Simulation summary

Q: What does rev-vdW-DF2 give for LiTa2NbO8 [C2] (remark: doubtful: it includes the strain energy of another functional's geometry)?
A: The energy relative to the composition-weighted average of LiTa$_{3}$O$_{8}$ and LiNb$_{3}$O$_{8}$ in their C2/c forms is -2.211 meV/atom.